Simulation summary

compound & case & method & remark & result \\
\hline
amorphous InGaZnO4 (cooled at 270 K/ps) & H atom (neighbours In at 1.79 Å (which has 5 O), Zn at 1.96 Å (3 O); nearest O at 2.50 and 2.74 Å) at an O vacancy holding one H (charge 0; as H on metal; the missing O was bonded to 2 In and 1 Ga; nearest metals Ga at 1.9 Å, In at 2.3 Å, Zn at 2.7 Å, In at 2.7 Å and In at 3.6 Å) & DFT-r2SCAN & not checked against measurements; a learned potential made the glass; it may ionize in a larger cell; this form is never the stable one in HSE06 & ¹H a$_{iso}$ 53.4 MHz; smallest-magnitude principal value of the ¹H hyperfine tensor 49.6 MHz; ¹H hyperfine interaction along the principal axis of second-strongest coupling 50.2 MHz; ¹H hyperfine interaction along the principal axis of strongest coupling 60.5 MHz \\
amorphous InGaZnO_x (In/Ga/Zn molar ratio 2/1/2) & H atom (neighbours Zn at 1.69 Å (which has 2 O), In at 1.84 Å (4 O); nearest O at 2.78 and 2.79 Å) at an O vacancy holding one H (charge 0; as H on metal; the missing O was bonded to 2 In and 1 Zn; nearest metals Zn at 1.8 Å, In at 2.2 Å, In at 2.3 Å, Zn at 2.9 Å and Ga at 3.5 Å) & LAK on r2SCAN geometries & not checked against measurements; a learned potential made the glass; it may ionize in a larger cell; this form is never the stable one in HSE06 & ¹H a$_{iso}$ 24.7 MHz; smallest-magnitude principal value of the ¹H hyperfine tensor 17.6 MHz; ¹H hyperfine interaction along the principal axis of second-strongest coupling 17.9 MHz; ¹H hyperfine interaction along the principal axis of strongest coupling 38.5 MHz \\
amorphous Ga-Zn oxide (Ga:Zn = 2:1) & H atom (neighbours Ga at 1.60 Å (which has 3 O); nearest O at 2.69 and 2.76 Å) at an O vacancy holding one H (charge 0; as H on metal; the missing O was bonded to 2 Ga and 1 Zn; nearest metals Ga at 1.8 Å, Ga at 2.0 Å, Zn at 2.4 Å, Ga at 3.6 Å and Ga at 3.6 Å) & HSE06 on r2SCAN geometries & not checked against measurements; a learned potential made the glass; it may ionize in a larger cell; this form is never the stable one in HSE06 & ¹H a$_{iso}$ 13.7 MHz; smallest-magnitude principal value of the ¹H hyperfine tensor 2.2 MHz; ¹H hyperfine interaction along the principal axis of second-strongest coupling 2.8 MHz; ¹H hyperfine interaction along the principal axis of strongest coupling 36.0 MHz \\
amorphous In-Zn oxide (In:Zn = 5:1) & H atom (neighbours In at 1.91 Å (which has 4 O), In at 1.96 Å (5 O); nearest O at 2.62 and 2.71 Å) at an O vacancy holding one H (charge 0; as H on metal; the missing O was bonded to 4 In; nearest metals In at 1.8 Å, In at 2.4 Å, In at 2.7 Å, In at 2.7 Å and Zn at 3.4 Å) & LAK on r2SCAN geometries & not checked against measurements; a learned potential made the glass; it may ionize in a larger cell; this form is never the stable one in HSE06 & ¹H a$_{iso}$ 62.6 MHz; smallest-magnitude principal value of the ¹H hyperfine tensor 60.3 MHz; ¹H hyperfine interaction along the principal axis of second-strongest coupling 60.4 MHz; ¹H hyperfine interaction along the principal axis of strongest coupling 67.1 MHz \\
amorphous In-Ga-Zn oxide (In:Ga:Zn = 1:3:6) & H atom (neighbours Zn at 1.78 Å (which has 3 O), In at 1.86 Å (4 O); nearest O at 2.70 and 2.70 Å) at an O vacancy holding one H (charge 0; as H on metal; the missing O was bonded to 1 In, 1 Ga and 1 Zn; nearest metals Ga at 2.1 Å, Zn at 2.2 Å, In at 2.2 Å, Zn at 3.3 Å and Zn at 3.5 Å) & HSE06 on r2SCAN geometries & not checked against measurements; a learned potential made the glass; it may ionize in a larger cell; this form is never the stable one in HSE06 & ¹H a$_{iso}$ 22.3 MHz; smallest-magnitude principal value of the ¹H hyperfine tensor 15.9 MHz; ¹H hyperfine interaction along the principal axis of second-strongest coupling 16.4 MHz; ¹H hyperfine interaction along the principal axis of strongest coupling 34.6 MHz \\
amorphous InGaZnO_x (In/Ga/Zn molar ratio 1/2/1) & H atom (no metal; nearest O at 2.44 and 2.65 Å; H at 0.748 Å) at an O vacancy with two H 2.4 and 2.7 Å away (charge +1; as H2; the missing O was bonded to 1 In, 1 Ga and 1 Zn; the metals nearest to the vacant site are Ga at 2.0 Å, Zn at 2.0 Å, In at 2.9 Å, Ga at 3.1 Å and Ga at 3.2 Å) & HSE06 on r2SCAN geometries & not checked against measurements; a learned potential made the glass; this form is never the stable one in HSE06 & ¹H a$_{iso}$ 39 MHz; smallest-magnitude principal value of the ¹H hyperfine tensor 36.3 MHz; ¹H hyperfine interaction along the principal axis of second-strongest coupling 37.9 MHz; ¹H hyperfine interaction along the principal axis of strongest coupling 42.8 MHz \\
amorphous In-Ga-Zn oxide (In:Ga:Zn = 1:4:1) & H atom (neighbours Ga at 1.54 Å (which has 3 O); nearest O at 2.52 and 2.63 Å) at an O vacancy with one H 4.3 Å away (charge 0; as H on metal; the missing O was bonded to 3 Ga; the metals nearest to the vacant site are Ga at 1.7 Å, Zn at 2.0 Å, In at 2.1 Å, Ga at 3.1 Å and Zn at 3.4 Å) & HSE06 on r2SCAN geometries & not checked against measurements; a learned potential made the glass; this form is never the stable one in HSE06 & ¹H a$_{iso}$ 2.4 MHz; smallest-magnitude principal value of the ¹H hyperfine tensor 1.7 MHz; ¹H hyperfine interaction along the principal axis of second-strongest coupling 1.7 MHz; ¹H hyperfine interaction along the principal axis of strongest coupling 3.8 MHz \\
amorphous gallium-zinc oxide (1:5 Ga:Zn) & H atom (neighbours Zn at 1.64 Å (which has 2 O), Zn at 2.25 Å (4 O); nearest O at 2.83 and 2.85 Å) at an O vacancy holding one H (charge 0; as H on metal; the missing O was bonded to 4 Zn; nearest metals Zn at 1.9 Å, Zn at 2.0 Å, Zn at 2.1 Å, Zn at 2.4 Å and Zn at 3.6 Å) & LAK on r2SCAN geometries & not checked against measurements; a learned potential made the glass; this form is never the stable one in HSE06 & ¹H a$_{iso}$ 81.4 MHz; smallest-magnitude principal value of the ¹H hyperfine tensor 79.2 MHz; ¹H hyperfine interaction along the principal axis of second-strongest coupling 80.0 MHz; ¹H hyperfine interaction along the principal axis of strongest coupling 85.1 MHz \\
amorphous InGaZnO_x (In/Ga/Zn molar ratio 4/1/1) & H atom (neighbours In at 1.86 Å (which has 5 O), In at 1.90 Å (5 O); nearest O at 2.35 and 2.46 Å) at an O vacancy with one H 4.0 Å away (charge 0; as H on metal; the missing O was bonded to 3 In and 1 Ga; the metals nearest to the vacant site are In at 1.8 Å, In at 1.9 Å, In at 2.5 Å, In at 3.3 Å and In at 3.4 Å) & LAK on r2SCAN geometries & not checked against measurements; a learned potential made the glass; it may ionize in a larger cell; this form is never the stable one in HSE06 & ¹H a$_{iso}$ 14 MHz; smallest-magnitude principal value of the ¹H hyperfine tensor 12.8 MHz; ¹H hyperfine interaction along the principal axis of second-strongest coupling 13.5 MHz; ¹H hyperfine interaction along the principal axis of strongest coupling 15.8 MHz \\
amorphous InGaZnO_x (In/Ga/Zn molar ratio 3/1/2) & H atom (neighbours In at 1.93 Å (which has 5 O), In at 2.05 Å (4 O); nearest O at 2.56 and 2.58 Å) at an O vacancy with one H 2.2 Å away (charge 0; as H on metal; the missing O was bonded to 2 In and 1 Ga; the metals nearest to the vacant site are Ga at 1.7 Å, In at 2.0 Å, In at 2.4 Å, Ga at 3.4 Å and Zn at 3.5 Å) & LAK on r2SCAN geometries & not checked against measurements; a learned potential made the glass; this form is never the stable one in HSE06 & ¹H a$_{iso}$ 114 MHz; smallest-magnitude principal value of the ¹H hyperfine tensor 109 MHz; ¹H hyperfine interaction along the principal axis of second-strongest coupling 110 MHz; ¹H hyperfine interaction along the principal axis of strongest coupling 122 MHz \\
amorphous InGaZnO_x (In/Ga/Zn molar ratio 10/1/1) & H that isn't a hydroxyl's at an O vacancy holding one H (charge 0; with one electron trapped on metals) & HSE06 on r2SCAN geometries & not checked against measurements; a learned potential made the glass; such forms are almost never the stable ones; most sites may ionize in a larger cell; some sites have a separate and much higher structure than the next lower charge's & ¹H isotropic hyperfine coupling a$_{iso}$ averaged over 6 sites 68 MHz; isotropic part of the hydrogen-1 hyperfine tensor (lowest of 6 sites) 9.0 MHz; highest isotropic hyperfine constant a$_{iso}$ of ¹H across 6 sites 280 MHz; 1σ spread in A$_{iso}$(¹H) across 6 sites 105 MHz \\
amorphous InGaZnO_x (In/Ga/Zn molar ratio 1/3/2) & H that isn't a hydroxyl's at an O vacancy holding one H (charge 0; with one electron trapped on metals) & LAK on r2SCAN geometries & not checked against measurements; a learned potential made the glass; such forms are almost never the stable ones; some sites may ionize in a larger cell; some sites have a separate and much higher structure than the next lower charge's & ¹H isotropic hyperfine coupling a$_{iso}$ averaged over 23 sites 61 MHz; isotropic part of the hydrogen-1 hyperfine tensor (lowest of 23 sites) -1.0 MHz; highest isotropic hyperfine constant a$_{iso}$ of ¹H across 23 sites 223 MHz; 1σ spread in A$_{iso}$(¹H) across 23 sites 68 MHz; ¹H A$_{iso}$, averaged over the 6 sites where it is bonded to 2 Ga 36 MHz \\